Relaxed structures from a DFT study of the gas-phase ligand exchange TiHBr3 + AlH3 → TiH2Br2 + AlH2Br

They can include metastable forms and fragments. Learned potentials proposed many of the starting structures.

The products' complex (1 Al, 3 Br, 4 H and 1 Ti atoms, singlet), relaxed in ωB97X-D3(BJ):
9
pbc="F F F"
Ti -0.488 -1.006 0.332
Br 1.067 -2.684 0.643
Br -2.671 -1.456 -0.272
Br 2.723 1.379 -0.32
H -0.708 -0.485 1.873
Al 0.496 1.321 -0.628
H 0.093 -0.236 -1.2
H -0.177 0.677 0.838
H -0.333 2.489 -1.266

The reactants' complex (1 Al, 3 Br, 4 H and 1 Ti atoms, singlet), relaxed in ωB97X-D3(BJ):
9
pbc="F F F"
Ti 0.141 0.805 0.412
Br 0.532 0.522 2.694
Br 1.99 1.894 -0.505
Br -1.711 2.202 0.166
H -1.094 -0.649 0.538
Al -0.24 -1.366 -0.697
H -0.481 -2.74 -1.398
H -0.231 0.164 -1.351
H 1.094 -0.831 0.142
